Calculated properties

PBE run on WOsB4 (Pmma) finished: density = 12.44 g/cm³, energy above competing phases = -48 meV/atom, cohesive energy = 7.31 eV/atom, states at Fermi level = 0.20 per eV per atom
r2SCAN+rVV10 run on ε-Hf3N2 finished: density = 13.60 g/cm³, cohesive energy = 7.61 eV/atom, states at Fermi level = 0.251 per eV per atom
r2SCAN+rVV10 run on CsAlSiO4 (P63) finished: density = 3.74 g/cm³, energy above competing phases = 22 meV/atom, cohesive energy = 6.02 eV/atom
r2SCAN run on Ta2H (P42/mmc) finished: density = 15.30 g/cm³, energy above competing phases = 165 meV/atom, cohesive energy = 6.11 eV/atom, states at Fermi level = 0.77 per eV per atom
r2SCAN+rVV10 run on CsPdIO5 (Imma) finished: density = 5.96 g/cm³, energy above competing phases = 85 meV/atom, cohesive energy = 3.40 eV/atom
r2SCAN run on NaRuP (P4/nmm) finished: density = 4.87 g/cm³, energy above competing phases = -94 meV/atom, cohesive energy = 4.27 eV/atom, states at Fermi level = 0.21 per eV per atom
r2SCAN run on CsCl-type YAu finished: density = 10.30 g/cm³, energy above competing phases = 41 meV/atom, cohesive energy = 4.69 eV/atom, states at Fermi level = 0.51 per eV per atom
r2SCAN run on RaMn2Bi2 (P-3m1) finished: density = 7.45 g/cm³, energy above competing phases = 76 meV/atom, cohesive energy = 2.93 eV/atom